Relaxed structures from a DFT study of Ca on Y's site next to interstitial H in Y2O3 (Ia-3)

They can include metastable forms, forms that only their symmetry keeps from distorting, and reference structures, such as a clean host or a free molecule. Many lattices were held, and may come from another functional. Learned potentials proposed many of the starting structures, and made any amorphous part.

A supercell with the defect (1 Ca, 1 H, 48 O and 31 Y atoms), relaxed in r2SCAN:
81
Lattice="0 10.6089 0 0 0 -10.6089 -10.6089 0 0" pbc="T T T"
Y -2.667 2.307 -10.606
Y -0.034 5.333 -10.602
Ca -5.199 10.523 -10.605
Y -0.014 10.601 -10.606
H -7.573 0.847 -10.324
O -6.998 1.288 -9.662
O -3.809 3.946 -9.56
O -9.12 6.683 -9.561
O -1.506 9.236 -9.56
O -1.035 1.492 -9.23
O -9.596 3.847 -9.228
O -4.263 6.803 -9.232
O -6.413 9.07 -9.171
O -3.928 1.105 -9.058
O -6.695 4.218 -9.118
O -1.381 6.358 -9.105
O -9.246 9.574 -9.11
Y -5.271 2.669 -8.28
Y -0.009 7.964 -8.297
Y -2.318 0.012 -7.955
Y -2.99 5.314 -7.957
Y -8.311 5.315 -7.945
Y -7.642 10.509 -7.87
Y -0.002 2.645 -7.611
Y -5.308 7.948 -7.612
O -9.242 1.029 -6.776
O -1.379 4.259 -6.798
O -6.683 6.333 -6.795
O -3.928 9.555 -6.807
O -6.374 1.467 -6.746
O -4.27 3.797 -6.693
O -9.568 6.8 -6.678
O -1.041 9.117 -6.675
O -1.494 1.381 -6.344
O -9.116 3.923 -6.349
O -3.802 6.667 -6.343
O -6.795 9.209 -6.295
Y -5.285 0.001 -5.308
Y -0.012 0.002 -5.286
Y -7.956 2.303 -5.307
Y -2.65 2.995 -5.304
Y -5.302 5.302 -5.299
Y -0.005 5.302 -5.301
Y -7.961 7.596 -5.285
Y -2.653 8.299 -5.304
O -3.81 1.38 -4.283
O -6.801 3.925 -4.272
O -1.498 6.674 -4.26
O -9.115 9.228 -4.26
O -9.555 1.5 -3.906
O -1.039 3.797 -3.921
O -6.342 6.79 -3.926
O -4.267 9.12 -3.947
O -6.675 1.044 -3.834
O -3.926 4.254 -3.817
O -9.237 6.346 -3.807
O -1.378 9.56 -3.81
Y -5.293 2.637 -2.984
Y -0.007 7.962 -2.991
Y -7.599 5.318 -2.672
Y -2.315 5.299 -2.651
Y -8.277 10.591 -2.653
Y -2.994 0.008 -2.647
Y -0.004 2.653 -2.306
Y -5.298 7.975 -2.307
O -1.344 1.046 -1.5
O -9.25 4.291 -1.505
O -3.934 6.326 -1.492
O -6.701 9.529 -1.51
O -4.204 1.529 -1.403
O -6.356 3.828 -1.388
O -1.053 6.801 -1.38
O -9.577 9.124 -1.378
O -3.742 9.184 -1.117
O -9.036 1.373 -0.98
O -1.497 3.93 -1.042
O -6.801 6.668 -1.04
Y -8.012 3.149 -0.037
Y -5.294 5.313 -0.006
Y -2.659 7.619 -0.012
Y -7.939 8.299 -0.001

A supercell with the defect (1 Ca, 1 H, 48 O and 31 Y atoms), relaxed in HSE06:
81
Lattice="0 10.6089 0 0 0 -10.6089 -10.6089 0 0" pbc="T T T"
Y -2.667 2.306 -10.606
Y -0.034 5.332 -10.602
Ca -5.201 10.524 -10.607
Y -0.014 10.601 -10.605
H -7.588 0.856 -10.324
O -7.013 1.288 -9.662
O -3.81 3.947 -9.556
O -9.126 6.683 -9.56
O -1.503 9.236 -9.558
O -1.037 1.49 -9.229
O -9.59 3.85 -9.228
O -4.259 6.801 -9.232
O -6.419 9.064 -9.166
O -3.926 1.113 -9.054
O -6.693 4.217 -9.12
O -1.381 6.358 -9.107
O -9.247 9.571 -9.111
Y -5.264 2.676 -8.274
Y -0.01 7.963 -8.299
Y -2.316 0.013 -7.954
Y -2.991 5.317 -7.956
Y -8.314 5.315 -7.945
Y -7.642 10.507 -7.869
Y -0.002 2.646 -7.609
Y -5.309 7.947 -7.61
O -9.241 1.031 -6.773
O -1.379 4.257 -6.794
O -6.685 6.335 -6.791
O -3.928 9.553 -6.804
O -6.373 1.465 -6.747
O -4.265 3.8 -6.691
O -9.567 6.796 -6.678
O -1.045 9.12 -6.676
O -9.12 3.922 -6.351
O -1.489 1.382 -6.345
O -3.805 6.668 -6.345
O -6.794 9.209 -6.298
Y -5.286 -0.001 -5.307
Y -0.012 0.001 -5.287
Y -7.956 2.3 -5.306
Y -2.648 2.997 -5.302
Y -5.302 5.303 -5.298
Y -0.005 5.302 -5.3
Y -7.962 7.594 -5.286
Y -2.654 8.302 -5.305
O -3.815 1.38 -4.283
O -6.797 3.925 -4.27
O -1.495 6.675 -4.258
O -9.121 9.226 -4.261
O -9.556 1.496 -3.908
O -1.041 3.8 -3.921
O -6.345 6.788 -3.926
O -4.264 9.122 -3.947
O -6.677 1.046 -3.836
O -3.924 4.254 -3.821
O -9.235 6.348 -3.809
O -1.379 9.559 -3.814
Y -5.292 2.639 -2.988
Y -0.008 7.962 -2.995
Y -7.595 5.319 -2.672
Y -2.311 5.298 -2.651
Y -8.281 10.589 -2.654
Y -2.996 0.008 -2.647
Y -0.004 2.652 -2.305
Y -5.297 7.973 -2.306
O -1.344 1.047 -1.496
O -9.248 4.286 -1.503
O -3.931 6.326 -1.489
O -6.706 9.52 -1.517
O -4.197 1.534 -1.408
O -6.357 3.834 -1.388
O -1.053 6.798 -1.379
O -9.578 9.125 -1.377
O -3.74 9.181 -1.121
O -9.035 1.373 -0.986
O -1.492 3.929 -1.044
O -6.796 6.668 -1.04
Y -8.012 3.153 -0.039
Y -5.292 5.314 -0.006
Y -2.657 7.616 -0.013
Y -7.94 8.299 -0.001

A supercell with the defect (1 Ca, 1 H, 48 O and 31 Y atoms), relaxed in PBEsol:
81
Lattice="0 10.6089 0 0 0 -10.6089 -10.6089 0 0" pbc="T T T"
Y -2.666 2.303 -10.605
Y -0.033 5.333 -10.601
Y -0.014 10.598 -10.603
H -7.637 0.873 -10.344
O -7.021 1.281 -9.667
O -3.813 3.946 -9.556
O -9.129 6.684 -9.558
O -1.499 9.235 -9.557
O -1.038 1.486 -9.227
O -9.591 3.853 -9.225
O -4.257 6.798 -9.23
O -6.419 9.068 -9.168
O -3.927 1.114 -9.062
O -6.693 4.218 -9.122
O -1.383 6.36 -9.111
O -9.246 9.568 -9.114
Y -5.267 2.675 -8.278
Y -0.01 7.963 -8.301
Y -2.314 0.014 -7.954
Y -2.994 5.316 -7.957
Y -8.317 5.315 -7.944
Y -7.64 10.508 -7.873
Y -0.001 2.645 -7.605
Y -5.31 7.948 -7.607
O -9.24 1.032 -6.769
O -1.38 4.257 -6.79
O -6.686 6.336 -6.788
O -3.926 9.553 -6.801
O -6.376 1.463 -6.747
O -4.265 3.803 -6.695
O -9.567 6.793 -6.679
O -1.045 9.125 -6.677
O -9.123 3.92 -6.351
O -1.486 1.384 -6.345
O -3.809 6.669 -6.345
O -6.789 9.207 -6.299
Y -5.286 0 -5.308
Y -0.011 0.001 -5.287
Y -7.955 2.296 -5.305
Y -2.647 3 -5.303
Y -5.302 5.303 -5.299
Y -0.004 5.301 -5.299
Y -7.961 7.591 -5.286
Y -2.653 8.304 -5.305
O -3.817 1.383 -4.284
O -6.792 3.923 -4.269
O -1.49 6.675 -4.257
O -9.122 9.224 -4.26
O -9.552 1.49 -3.902
O -1.038 3.801 -3.917
O -6.344 6.784 -3.926
O -4.263 9.126 -3.946
O -6.676 1.046 -3.836
O -3.921 4.253 -3.824
O -9.233 6.347 -3.813
O -1.38 9.557 -3.818
Y -5.29 2.639 -2.991
Y -0.007 7.961 -2.998
Y -7.591 5.318 -2.672
Y -8.282 10.585 -2.653
Y -2.997 0.008 -2.648
Y -2.307 5.298 -2.65
Y -0.001 2.653 -2.301
Y -5.296 7.973 -2.303
O -1.341 1.048 -1.493
O -9.246 4.286 -1.5
O -3.927 6.327 -1.486
O -6.705 9.516 -1.511
O -4.193 1.526 -1.409
O -6.354 3.838 -1.391
O -1.055 6.795 -1.381
O -9.577 9.127 -1.379
O -3.747 9.184 -1.122
O -9.025 1.366 -0.973
O -1.487 3.928 -1.044
O -6.791 6.669 -1.041
Y -8.006 3.16 -0.035
Y -5.29 5.315 -0.006
Y -2.658 7.615 -0.013
Y -7.94 8.302 0
Ca -5.209 10.528 -0.001

A supercell with the defect (1 Ca, 1 H, 48 O and 31 Y atoms), relaxed in RPBE:
81
Lattice="0 10.6089 0 0 0 -10.6089 -10.6089 0 0" pbc="T T T"
Y -2.667 2.309 -10.605
Y -0.034 5.332 -10.601
Ca -5.2 10.523 -10.602
Y -0.015 10.6 -10.606
H -7.609 0.856 -10.341
O -7.015 1.279 -9.671
O -3.802 3.95 -9.563
O -9.115 6.679 -9.566
O -1.514 9.241 -9.564
O -1.031 1.5 -9.233
O -9.599 3.839 -9.23
O -4.266 6.811 -9.235
O -6.41 9.061 -9.173
O -6.693 4.22 -9.111
O -1.378 6.354 -9.098
O -9.251 9.577 -9.103
O -3.932 1.105 -9.049
Y -5.268 2.674 -8.274
Y -0.009 7.964 -8.296
Y -2.319 0.014 -7.955
Y -2.988 5.316 -7.956
Y -8.311 5.315 -7.945
Y -7.643 10.507 -7.87
Y -0.001 2.645 -7.612
Y -5.309 7.948 -7.612
O -9.245 1.026 -6.784
O -1.376 4.263 -6.803
O -6.68 6.327 -6.802
O -3.931 9.559 -6.815
O -6.372 1.474 -6.744
O -4.272 3.791 -6.688
O -9.572 6.806 -6.675
O -1.038 9.112 -6.672
O -1.499 1.379 -6.338
O -9.111 3.926 -6.345
O -3.796 6.665 -6.338
O -6.8 9.211 -6.289
Y -5.285 0.002 -5.308
Y -0.012 0.003 -5.286
Y -7.955 2.303 -5.306
Y -2.648 2.995 -5.302
Y -5.302 5.303 -5.297
Y -0.004 5.302 -5.3
Y -7.961 7.595 -5.285
Y -2.653 8.299 -5.305
O -3.805 1.378 -4.289
O -6.806 3.928 -4.276
O -1.504 6.672 -4.263
O -9.11 9.23 -4.267
O -4.271 9.114 -3.951
O -9.558 1.505 -3.91
O -1.033 3.791 -3.924
O -6.337 6.797 -3.929
O -6.672 1.04 -3.824
O -3.927 4.259 -3.81
O -9.238 6.341 -3.8
O -1.376 9.565 -3.805
Y -5.292 2.637 -2.982
Y -0.007 7.962 -2.992
Y -7.597 5.319 -2.672
Y -8.276 10.588 -2.654
Y -2.993 0.01 -2.647
Y -2.314 5.298 -2.65
Y -0.002 2.652 -2.307
Y -5.296 7.974 -2.307
O -1.34 1.041 -1.508
O -9.25 4.294 -1.511
O -3.935 6.32 -1.498
O -6.698 9.528 -1.519
O -4.206 1.535 -1.399
O -6.349 3.823 -1.385
O -1.048 6.808 -1.376
O -9.583 9.115 -1.374
O -3.733 9.187 -1.116
O -9.024 1.368 -0.979
O -1.501 3.932 -1.037
O -6.806 6.664 -1.034
Y -8.01 3.153 -0.037
Y -5.292 5.314 -0.005
Y -2.658 7.62 -0.012
Y -7.939 8.298 -0.001
